Compound; Theory; Shortest interatomic distance across the interface [Å]; Dipole-induced potential shift at the interface [eV]
cubic YZn(100) on rock-salt LiF(100); r2SCAN+rVV10; 2.51; 0.905
hexagonal Co(0001) on hexagonal PbI2(0001) [4H polytype]; r2SCAN+rVV10; 2.68; 1.00
Aem2 Ta3S2(010) on Fm-3m LiBr(110), fit 2; r2SCAN+rVV10; 2.68; -0.0375
Fm-3m LuS(100) on Fm-3m SrO(100); r2SCAN+rVV10; 2.34; 2.69